HSE12s run on YbNiIn2 (Cmcm) finished: density of states within about 0.2 eV of the Fermi level = 0.348 states/eV per atom
optB86b-vdW+SOC run on NbFePb2O6 (Fm-3m, cubic), [110] axis strained uniaxially by +1.6% (remark: not the ground state) finished: density of states within about 0.2 eV of the Fermi level = 0.173 states/eV per atom, largest spin moment on one atom = 3.928 μB, largest orbital moment on one atom, in size = 0.027 μB [experimental value: unstrained PbFe0.5Nb0.5O3 (alloy, rhombohedral perovskite, R3): ordered moment = 0.8 μB (polycrystal, for Fe, 77 K, neutron diffraction)]
r²SCAN+D3(BJ) run on C4HN5 (P21/c, monoclinic), [100] axis strained uniaxially by +1.5% finished: calculated smallest direct gap = 4.263 eV
rev-vdW-DF2 run on rhombohedral S finished: mean electron mass = 0.76 electron masses
PET-MAD-S 1.6 (machine-learned potential) run on Cd2Zn2Se3Te (C2) finished: energy of formation = -0.7 eV per atom
PBEsol+SOC run on USSe (Pnma) finished: density of states within about 0.4 eV of the Fermi level = 1.667 states/eV per atom, largest spin moment on one atom = 1.570 μB, largest orbital moment on one atom, in size = 2.369 μB
HSE06 hybrid DFT run on Ca3IrO6 (Fm-3m) finished: net moment = 0.3 μB per atom
r2SCAN meta-GGA run on SrO2 (I4/mmm), at 3 GPa finished: mean electron mass = 0.58 electron masses
DFT (PBEsol) run on TiAu3 (Pmmn) finished: density of states within about 0.2 eV of the Fermi level = 0.639 states/eV per atom
r2SCAN meta-GGA run on Fe5ZrNb4 (P4/mmm, tetragonal), at p = 6 GPa finished: elastic constant C13 = 131.6 GPa, elastic constant C33 = 298.9 GPa, elastic constant C44 = 59.94 GPa, largest spin moment on one atom = 1.724 μB, Poisson's ratio (Hill average) = 0.339, longitudinal speed of sound in a polycrystal = 5.692 km/s
HSEsol run on Au5Cr (Pm, monoclinic) finished: net moment = 0.0 μB per atom
r2SCAN meta-GGA run on InAlFe3Si3 (P-1, triclinic), -2% (001) biaxial strain finished: volume = 12 Å³ per atom
rVV10 run on BiS (C2/m) finished: density = 7.038 g/cm³, mean distance to the nearest neighbour = 2.792 Å, lattice constant a = 14.57 Å, lattice constant b = 4.005 Å, lattice constant c = 4.021 Å, β of the conventional cell = 104.2 ° [experimental value: BiS (phase not stated): density = 7.7 g/cm³]
LDA+SOC run on AuPt3La4 (Pmm2, orthorhombic) finished: calculated band gap = 0.0 eV
HSE06 hybrid DFT run on Cu2SiSeS2 (Cc, monoclinic) finished: calculated band gap = 2.0 eV
HSE06 hybrid DFT run on BiIn3Au2Pd10 (Pmmm, orthorhombic) finished: density of states within about 0.4 eV of the Fermi level = 0.181 states/eV per atom
DFT (PBEsol) run on ZnMn3Ca4 (Pmm2, orthorhombic) finished: net moment = 1.3 μB per atom
DFT (PBEsol) run on Pd4Co2FeMn (Pmm2, orthorhombic) finished: net moment = 1.4 μB per atom
HSE06 hybrid DFT run on WK3O4F (P-43m, cubic) finished: calculated smallest direct gap = 6.357 eV
DFT-LDA run on C8H8OSe2 (P-1, triclinic), at p = 2 GPa (remark: doubtful) finished: mean electron mass = 3.47 electron masses
DFT (PBEsol) run on RbCs3OI2 (Immm, orthorhombic) (remark: without LO-TO splitting) finished: top optical phonon = 220 cm⁻¹
DFT (PBEsol) run on HfSrBaS4 (Cmmm, orthorhombic) finished: highest zone-centre vibration of the computed cell = 478.7 cm⁻¹, energy relative to the I4mm order = 0.215 meV/atom
PBEsol+U run on Fe2MgSr3O9 (P-3m1, trigonal), -4.5% (0001) biaxial strain finished: largest spin moment on one atom = 2.958 μB
HSEsol run on ZrPt2S2Se4 (P3m1) finished: calculated smallest direct gap = 1.244 eV